Formula  Space group  Case  Functional  Remark  Result
Sb2TeSe2  R-3m  -  r2SCAN+rVV10  -  ρ 6.07 g/cm^3; decomposition energy ΔE<sub>d</sub> (compound minus competing phases) 47 meV atom⁻¹; energy of cohesion 2.89 eV atom⁻¹
Mg<sub>4</sub>ZrN<sub>4</sub>  #2  fluorine interstitial (F<sub>i</sub>)  DFT-r2SCAN  -  relaxation volume Ω<sub>rel</sub> of an interstitial fluorine atom -16.4 Å3; change in total magnetic moment of the cell on adding one F atom 1 Bohr magnetons
Au<sub>4</sub>Sn  #12  -  r2SCAN+rVV10  -  shear modulus 14 GPa; Young's modulus of elasticity 41 GPa
Mo<sub>3</sub>Ni<sub>3</sub>N  #227  -  r2SCAN+rVV10  -  formation energy from the elements -0.22 eV atom⁻¹
Ag2CdGeSe2S2  C2  -  r2SCAN+rVV10  -  ρ 5.35 g/cm^3; decomposition energy ΔE<sub>d</sub> (compound minus competing phases) 18 meV atom⁻¹; energy of cohesion 3.27 eV atom⁻¹
GdCu<sub>4</sub>Hg  #216  -  DFT-r2SCAN  -  total magnetic moment per atom 0.00 Bohr magnetons per atom
MgHg<sub>2</sub>CdS<sub>4</sub>  #121  -  HSEsol  -  calculated electronic band gap 1.64 eV
PuHgBi<sub>2</sub>  #129  -  DFT-r2SCAN  -  bulk modulus 53 GPa
SrGa4O7  C2/c  -  DFT-r2SCAN  -  ρ 4.65 g/cm^3; decomposition energy ΔE<sub>d</sub> (compound minus competing phases) 4 meV atom⁻¹; energy of cohesion 5.06 eV atom⁻¹
Mo<sub>4</sub>GaAlC<sub>2</sub>  #187  -  DFT-r2SCAN  -  total magnetic moment per atom 0.00 Bohr magnetons per atom
SrLaMnSbO<sub>6</sub>  #7  neutral oxygen monovacancy (V<sub>O</sub>)  r2SCAN+U  -  total magnetic moment difference (cell with one vacancy minus perfect cell) 0.00 Bohr magnetons
Zn<sub>17</sub>MnW<sub>18</sub>N<sub>36</sub>  #164  (0001) surface plane  DFT-r2SCAN  may be polar  surface energy γ 1.74 J/m2
Co<sub>3</sub>In<sub>2</sub>O<sub>8</sub>  #12  double counting: following, kelvin: 600  r2SCAN+DMFT at 600 K, paramagnetic  -  charge gap of the paramagnetic DMFT solution 0.0 eV; largest long-lived local moment along one axis in paramagnetic DMFT 0.41 Bohr magnetons; largest DMFT instantaneous local moment m<sub>inst</sub> along the spin quantisation axis 1.23 Bohr magnetons
Tb<sub>2</sub>NiAs<sub>2</sub>  #194  -  DFT-r2SCAN  4f moments left out  total magnetic moment per atom 0.00 Bohr magnetons per atom
Na<sub>2</sub>GaBO<sub>4</sub>  #82  -  DFT-r2SCAN  -  ρ 3.74 g/cm^3; decomposition energy ΔE<sub>d</sub> (compound minus competing phases) 48 meV atom⁻¹; energy of cohesion 5.02 eV atom⁻¹
Ni<sub>5</sub>Zn<sub>2</sub>Si  #65  (221) surface plane  the study of adsorption in HSE06+D4 (starting from r2SCAN's structures)  -  H adsorption energy (HSE06+D4) -0.96 eV; S adsorption energy (HSE06+D4) -2.26 eV; E<sub>ads</sub>(H) − E<sub>ads</sub>(S) (HSE06+D4) 1.30 eV
V(SH)S  #11  -  DFT-r2SCAN  -  ρ 2.80 g/cm^3; decomposition energy ΔE<sub>d</sub> (compound minus competing phases) 5 meV atom⁻¹; energy of cohesion 4.06 eV atom⁻¹
CoCu<sub>3</sub>Si<sub>8</sub>P<sub>12</sub>  #1  -  DFT-r2SCAN  -  shear modulus 61 GPa; Young's modulus of elasticity 154 GPa
Y<sub>2</sub>ReC<sub>2</sub>  #62  (010) surface plane  r2SCAN+rVV10  -  vacuum work function 3.54 eV
Sr<sub>3</sub>Ga<sub>2</sub>N<sub>4</sub>  #52  -  DFT-HSE06  -  calculated electronic band gap 2.76 eV
Sc<sub>5</sub>Te<sub>2</sub>  #63  (010) surface plane  DFT-PBEsol  -  surface energy γ 1.00 J/m2
AgVOF4  P21/c  (001) surface  DFT-r2SCAN  -  VBM depth below vacuum 7.41 eV
cubic RuO<sub>4</sub>  -  (100) surface plane  DFT-r2SCAN  -  surface energy γ 0.07 J/m2
Ni13In9  C2/m  -  DFT-r2SCAN  -  shear modulus 53 GPa; Young's modulus of elasticity 142 GPa